Simulation summary

## the reaction Mo(HI)(NH)* → Mo(NH)* + HI* on Mo/N-terminated β-Mo2N(001)
harmonic transition-state theory on RPBE//rev-vdW-DF2 results
log10 of the forward rate constant in s⁻¹ (200 °C): 9.7
log10 of the forward rate constant in s⁻¹ (300 °C): 10.3
log10 of the forward rate constant in s⁻¹ (400 °C): 10.7

## reaction TiCl4* → TiCl3* + Cl* on Si-terminated C54-TiSi2(111) precovered with 5.9 Cl per nm², surface cell area 1.36 nm²
harmonic transition-state theory on optB88-vdW//rev-vdW-DF2 results
remark: the same calculation in rev-vdW-DF2 missed its lab check on clean surfaces' barriers; the surface itself rearranges; the layer rearranges into a higher form than its reference, and a lower one may exist; may be too fast, as any rise to the separated fragments isn't counted
log10 of the forward rate constant in s⁻¹ (200 °C): 6.6
log10 of the forward rate constant in s⁻¹ (300 °C): 7.7
log10 of the forward rate constant in s⁻¹ (400 °C): 8.5

## the reaction Ru(CH2CHCHCH2)(PhEt)* → Ru(CH2CHCHCH2)* + PhEt* on Ru(10-11), PhEt: ethylbenzene
harmonic transition-state theory on optB88-vdW//rev-vdW-DF2 results
remark: the same calculation in rev-vdW-DF2 missed its lab check on barriers; the barrier may be too low, as DFT didn't follow the whole path; the barrier may be far too high, as the path may not begin at the reactant's lowest pose
log10 of the forward rate constant in s⁻¹ (200 °C): 7.6
log10 of the forward rate constant in s⁻¹ (300 °C): 8.5
log10 of the forward rate constant in s⁻¹ (400 °C): 9.1
log10 of the backward rate constant in s⁻¹ (300 °C, per site at unit coverages): 5.4
log10 of the reaction probability per collision from the gas (300 °C): 0.0

## elementary step Al(C2H5)F2* → AlF2* + C2H5* on CoAl(110) with mixed Al/Co termination
harmonic transition-state theory on optB88-vdW//rev-vdW-DF2 results
remark: the same calculation in rev-vdW-DF2 missed its lab check on barriers; an earlier saddle may be higher; no saddle was found on the path
log10 of the forward rate constant in s⁻¹ (200 °C): 9.7
log10 of the forward rate constant in s⁻¹ (300 °C): 10.3
log10 of the forward rate constant in s⁻¹ (400 °C): 10.7
log10 of the backward rate constant in s⁻¹ (300 °C, per site at unit coverages): 9.3
log10 of the reaction probability per collision from the gas (300 °C): 0.0